Calculated properties

orthorhombic CrCo2 in Immm was studied in DFT-PBEsol, where its bulk elastic modulus equals 272 GPa.
monoclinic Cs3KAu2P2 in Pm (at the lattice parameters of Cs3KAg2P2) was studied in DSH+SOC, where its calculated minimum vertical band gap equals 1.742 eV.
Y2C electride in R-3m (+0.8% biaxial strain parallel to (0001)) was studied in HSE12s, where its lowest q = 0 optical phonon frequency ν_opt (minus sign if imaginary) equals 128.7 1/cm.
rhombohedral InGeSbSe4 in R3m (shear strain of +4.5% between the [11-20] and [0001] directions) was studied in r2SCAN+rVV10, where its mean nearest-neighbor separation equals 2.692 Å, its d_min(In–first shell) equals 2.670 Å and its distance from In to its farthest first-shell neighbor equals 2.941 Å.
monoclinic AgRbBi2S4 in C2 was studied in DSH, where its calculated minimum vertical band gap equals 2.459 eV.
Within PET-OMAD-S (machine-learned potential), Zr4RhGe in I422 is found to have a lowest q = 0 optical phonon frequency ν_opt (minus sign if imaginary) of 92.27 1/cm.
Within PET-OMat-S+D3(BJ) (machine-learned potential), IO2F in Cc (+1% biaxial strain in the (010) plane) is found to have an average volume per atom of 16.4 Å³/atom.
CsNaLi2Sn2S4 in Cm was studied in DFT-r2SCAN (remark: without LO-TO splitting), where its maximum zone-center phonon frequency (no LO-TO splitting) equals 468 1/cm.
WMoIrCo in Pmmm (+1.2% biaxial strain in the (001) plane) was studied in DFT-r2SCAN (remark: without LO-TO splitting), where its maximum zone-center phonon frequency (no LO-TO splitting) equals 216 1/cm.
cubic TiW2 in Fd-3m was studied in DFT-r2SCAN, where its N(E) within ~0.2 eV of EF equals 0.422 states/eV per atom, its ħω_p (directional average) equals 4.652 eV and its bulk resistivity × MFP, directional mean equals 15.82 10⁻¹⁶ Ω m².
Within PBE0, monoclinic AlB2N3 in Cm ([100] axis strained uniaxially by -2%) is found to have a calculated minimum vertical band gap of 5.399 eV.
Within DFT-r2SCAN, orthorhombic Al2Ga3BP6 in Pmm2 is found to have a D_calc of 3.383 g/cm3, a mean nearest-neighbor separation of 2.288 Å, a unit-cell parameter a of 3.734 Å, a b of 3.735 Å, a lattice constant c of 16.18 Å and a mean bond length between the Al site and its 4 nearest neighbours of 2.342 Å.